Task: estimate the r²SCAN+rVV10 result for a freestanding (001)-oriented nonpolar Pbcn HfO2 thin film with a thickness of 6 cation layers (2 adsorbed H2O per face per 28 Å² surface unit cell, indices based on a 4.9 × 5.7 × 5.2 Å unit cell) (remark: not checked against measurements).
Answer: interlayer separation Δz between cation planes 1 and 2 (plane 1 at the surface, two-face average) 2.609 Å, interlayer separation Δz between cation planes 2 and 3 (plane 1 at the surface, two-face average) 2.599 Å and interlayer separation Δz between cation planes 3 and 4 (plane 1 at the surface, two-face average) 2.603 Å

Task: estimate the r²SCAN+rVV10 result for a freestanding (-111)-oriented monoclinic Hf0.5Zr0.5O2 (P21/c) thin film with a thickness of 5 cation layers (alternating Hf and Zr planes, 2×1 supercell, clean surfaces) (remark: not checked against measurements).
Answer: interlayer separation Δz between cation planes 1 and 2 (plane 1 at the surface, two-face average) 3.163 Å and interlayer separation Δz between cation planes 2 and 3 (plane 1 at the surface, two-face average) 3.151 Å

Q: What does r²SCAN+rVV10 give for a free-standing (111) film of 4 cation layers cut from polar orthorhombic (Pca21) ZrO2 (polar axis c, bare) (remark: not checked against measurements)?
A: The vertical distance from cation layer 1 to cation layer 2, counted from the surface with positive bound charge is 2.950 Å, the vertical distance from cation layer 2 to cation layer 3, counted from the surface with positive bound charge is 2.987 Å and the vertical distance from cation layer 3 to cation layer 4, counted from the surface with positive bound charge is 2.968 Å.